{"formula": "second transition state of Si-Si bond rupture in SiF3-SiH2F, modelling silicon, by HF2⁻(aq)", "case": "3 further explicit waters, etchant at 1 mol/L, associative path; at this point: Si-F forms, Si-O breaks and 3 H transfers", "xc": "ωB97M-V/SMD//B3LYP-D4", "Si-Si Wiberg bond order (bond to the leaving group)": 0.89, "intrinsic atomic orbital charge on the central Si [e]": 1.63, "intrinsic atomic orbital charge on the leaving Si [e]": 0.84}
{"formula": "first transition structure for solution-phase (water) oxidation of the Si–Si linkage of Si(SiH3)(OH)2–SiH3, a silicon cluster model, by H2O2", "case": "2 further explicit waters, etchant at 1 mol/L, multistep oxidation; at this point: Si-O forms and 2 H transfers", "xc": "ωB97M-V/SMD//B3LYP-D4", "Si-Si Wiberg bond order (bond to the leaving group)": 0.90, "intrinsic atomic orbital charge on the central Si [e]": 1.11, "intrinsic atomic orbital charge on the leaving Si [e]": 0.29, "Si-O Wiberg bond order (forming bond)": 0.46}
{"formula": "second transition state in the aqueous cleavage of the Si-Si bond of Si(SiH3)2(OH)-SiH3 (a cluster model of silicon) by water", "case": "6 further explicit waters, in pure water, associative path; at this point: H transfer", "xc": "ωB97M-V/SMD//B3LYP-D4", "Si-Si Wiberg bond order (bond to the leaving group)": 0.42, "intrinsic atomic orbital charge on the central Si [e]": 0.89, "intrinsic atomic orbital charge on the leaving Si [e]": -0.08}
{"formula": "SiF3-SiH(SiH3)2 silicon model cluster at the second transition state of aqueous HO2⁻ oxidation of its Si-Si bond", "case": "3 further explicit waters, etchant at 1 mol/L, multistep oxidation; at this point: Si-O forms, Si-Si breaks, O-O breaks and H transfer", "xc": "ωB97M-V/SMD//B3LYP-D4", "Si-Si Wiberg bond order (bond to the leaving group)": 0.56, "intrinsic atomic orbital charge on the central Si [e]": 1.82, "intrinsic atomic orbital charge on the leaving Si [e]": -0.04}
{"formula": "second intermediate in the aqueous oxidation of the Si-Si bond of SiF3-SiH2OH (a cluster model of silicon) by H2O2", "case": "3 further explicit waters, etchant at 1 mol/L, multistep oxidation; at this point: adduct", "xc": "ωB97M-V/SMD//B3LYP-D4", "Si-Si Wiberg bond order (bond to the leaving group)": 0.86, "intrinsic atomic orbital charge on the central Si [e]": 1.62, "intrinsic atomic orbital charge on the leaving Si [e]": 0.73, "Si-O Wiberg bond order (new bond)": 0.46}
{"formula": "the second intermediate in the aqueous cleavage of the Si-Si bond of SiF3-SiH(SiH3)2 (a cluster model of silicon) by HF", "case": "3 further explicit waters, etchant at 1 mol/L, associative path; at this point: with the bond broken and a new group on the center", "xc": "ωB97M-V/SMD//B3LYP-D4", "Si-Si Wiberg bond order (bond to the leaving group)": 0.04, "intrinsic atomic orbital charge on the central Si [e]": 2.20, "intrinsic atomic orbital charge on the leaving Si [e]": -0.39}
{"formula": "the intermediate in the aqueous oxidation of the Si-Si bond of SiF2-Si on an edge of a ten-atom cage cut from silicon and capped with H, as on a (100) face (a cluster model of silicon) by H2O2 with HCl", "case": "3 further explicit waters, etchant at 1 mol/L, its parts already together, multistep oxidation; at this point: adduct", "xc": "ωB97M-V/SMD//B3LYP-D4", "Si-Si Wiberg bond order (bond to the leaving group)": 0.88, "intrinsic atomic orbital charge on the central Si [e]": 1.21, "intrinsic atomic orbital charge on the leaving Si [e]": -0.04, "Si-O Wiberg bond order (new bond)": 0.45}
{"formula": "first transition state in the aqueous cleavage of the Si-Si bond of SiF-Si at a corner of a ten-atom cage cut from silicon and capped with H, as on a (111) face (a cluster model of silicon) by OH⁻ with N(CH3)4⁺", "case": "3 further explicit waters, etchant at 1 mol/L, its parts already together, associative path; at this point: Si-O forms", "xc": "ωB97M-V/SMD//B3LYP-D4", "Si-Si Wiberg bond order (bond to the leaving group)": 0.93, "intrinsic atomic orbital charge on the central Si [e]": 0.61, "intrinsic atomic orbital charge on the leaving Si [e]": 0.17, "Si-O Wiberg bond order (forming bond)": 0.06}
{"formula": "second transition state in the aqueous cleavage of the Si-Si bond of SiF3-SiH(SiH3)2 (a cluster model of silicon) by water", "case": "3 further explicit waters, in pure water, associative path; at this point: Si-O forms", "xc": "ωB97M-V/SMD//B3LYP-D4", "Si-Si Wiberg bond order (bond to the leaving group)": 0.88, "intrinsic atomic orbital charge on the central Si [e]": 1.65, "intrinsic atomic orbital charge on the leaving Si [e]": -0.06, "Si-O Wiberg bond order (forming bond)": 0.12}